crystal & symmetry & case & functional & remark & result \\
\hline
amorphous Ga-Zn oxide (Ga:Zn = 1:2) & - & H atom (neighbours Ga at 1.71 Å (which has 3 O), Ga at 1.74 Å (3 O); nearest O at 2.56 and 2.68 Å) at an O vacancy holding one H (charge +1; as H on metal; the missing O was bonded to 3 Ga; nearest metals Ga at 1.8 Å, Ga at 1.9 Å, Ga at 2.5 Å, Zn at 3.4 Å and Zn at 3.6 Å) & r²SCAN & such values missed their lab check, which had only other elements; a learned potential made the glass; includes a lasting rearrangement of the glass & quadrupole coupling C_Q of ²H 0.069 MHz; field-gradient asymmetry η 0.25 \\
baddeleyite (ZrO$_2$) & - & chlorine–silicon defect pair (Cl$_\text{O}$–Si$_\text{Zr}$), most stable configuration of each charge state & DD-r2SCAN & not checked against measurements & lowest principal value of the elastic dipole (positive if it expands the crystal) (charge +1, Fermi level at the valence band top) -8.3 eV; middle principal value of the elastic dipole (positive if it expands the crystal) (charge +1, Fermi level at the valence band top) -0.5 eV; highest principal value of the elastic dipole (positive if it expands the crystal) (charge +1, Fermi level at the valence band top) 17.0 eV \\
reaction Cu(iPr-amd)* → Cu(CH3CH(CH2)NC(CH3)NCH(CH3)CH3)* + H* on Al-terminated θ-CuAl2(001) precovered with 16.4 H per nm² & - & 1.83 nm² cell, iPr-amd: N,N'-diisopropylacetamidinate & harmonic transition-state theory on rev-vdW-DF2 & this method missed its lab check on clean surfaces' barriers; the surface itself rearranges; the layer rearranges into a higher form than its reference, and a lower one may exist; may include a further rebuilding of the surface; may be too fast, as any rise to the separated fragments isn't counted & log10 of the forward rate constant in s⁻¹ (200 °C) -6.2; log10 of the forward rate constant in s⁻¹ (300 °C) -2.9; log10 of the forward rate constant in s⁻¹ (400 °C) -0.7 \\
the aqueous equilibrium [Sn(C3H2O4)(OH)2(H2O)2] + C3H4O4 ⇌ [Sn(C3H2O4)2(H2O)2] + 2 H2O & - & ligand, in any protonation state: malonate & PBE0-D3(BJ)/SMD//B3LYP-D4 with no outer waters & not checked against measurements, and ωB97M-V/SMD's mean absolute error on binding constants is 9.3 log units & log10 of the equilibrium constant at 25 °C 1.8 \\
fluorinated anatase TiO2(001), with 4.7 terminal F per nm², after replacing 4.7 O per nm² by 2 F each & - & reaction O(surface) + 2 HF(g) → 2 F(surface) + H2O(g), 1.28 nm² cell & rev-vdW-DF2//r2SCAN+rVV10 & not checked against measurements; a rebuilt layer, which a real surface needn't reach & mean reaction energy (from zero up to this coverage) -1.25 eV; mean reaction energy (from 3.1 per nm² up to this coverage) -1.25 eV \\
product complex (PC) for the ligand exchange GeCl$_3$CH$_3$(g) + Al(CH$_3$)$_3$(g) → GeCl$_2$(CH$_3$)$_2$(g) + Al(CH$_3$)$_2$Cl(g) & - & multiplicity: singlet & r2SCAN-D4//ωB97X-D3(BJ) & not checked against measurements & enthalpy at 298 K relative to the separated reactants -154.0 kJ/mol \\
Ge & Fd$\bar{3}$m, #227 & ordered alloy with selenium at a site fraction x = 1/16 on the germanium sublattice, neutral Ge$_{15}$Se supercell, space group F$\bar{4}$3m, (111)[11$\bar{2}$] shear, all other stress components relaxed & r²SCAN & - & strain energy (at 1.4% shear strain) 0.3 meV/atom; strain energy (at 3.5% shear strain) 2.2 meV/atom; strain energy (at 7% shear strain) 7.7 meV/atom; strain energy (at 10.5% shear strain) 16.0 meV/atom; strain energy (at 14% shear strain) 26.9 meV/atom; strain energy (at 17.5% shear strain) 40.4 meV/atom \\
amorphous In-Zn mixed oxide with a molar In-to-Zn ratio of 2:1 & - & Zn atom (neighbours O at 1.94, 1.97, 1.98 and 2.05 Å; nearest metal Zn at 2.49 Å; 3.64 Å from the defect) at interstitial H (charge +1; as a hydroxyl; nearest metals In at 2.6 Å, In at 2.7 Å, In at 2.7 Å, Zn at 2.8 Å and In at 2.9 Å) & HSE06 on r2SCAN geometries & such values missed their lab check; a learned potential made the glass; includes a lasting rearrangement of the glass & quadrupole coupling C_Q of ⁶⁷Zn 27.2 MHz; field-gradient asymmetry η 0.47 \\